DFT results

NiCoMg2As2 [Ibam, #72] / r2SCAN / mean atomic volume 15.4 A^3/atom
HfCo5P2 [Immm] / r2SCAN / mean atomic volume 11.6 A^3/atom